Computed values

According to DFT-PBEsol, ZnHg2MgTe4 (space group P3m1) (+1.12% [11-20]/[0001] shear strain) has a lowest optical phonon at the zone centre (negative if imaginary) of 18.50 cm⁻¹.

According to DFT-PBEsol, YCdRbBr6 (space group P312) has a formation energy of -1.67 eV per atom.

According to r²SCAN+SOC, AlWV (space group I4mm) has a density of states within about 0.2 eV of the Fermi level of 0.502 states/eV per atom and a mean Fermi velocity of 3.269 10⁵ m/s.

According to DFT-r2SCAN, Cs2O (space group Fm-3m) has a density of 4.997 g/cm³, a mean distance to the nearest neighbour of 3.121 Å, a lattice constant a of 7.208 Å and a mean distance from the Cs site to its 4 nearest neighbours of 3.121 Å. Experimentally, Cs2O (hexagonal, R-3m) has a density of 4.65 g/cm³ (298 K).

According to HSE06+D3(BJ), Ti3Te5Se (space group R3) has a volume of 23.9 Å³ per atom.

At the DFT (LDA) level, GaMg2La3 (space group P-3m1) shows a formation energy of -0.25 eV per atom.

At the HSE03+SOC level, Ta4C (space group I4_1/amd) (using the V4C cell parameters) shows a calculated band gap of 0.00 eV.

According to PET-MAD-S 1.6 (machine-learned potential), TaAgCs2Se4 (space group Fddd) has a bulk modulus of 16 GPa.